First-principles data

## xenotime-type scandium orthoarsenate, neutral hydrogen interstitial (H_i), relative to the pure elements, supercell of 36 atoms
LAK results
remark: doubtful: it includes the strain energy of another functional's geometry
energy of formation: 1.45 eV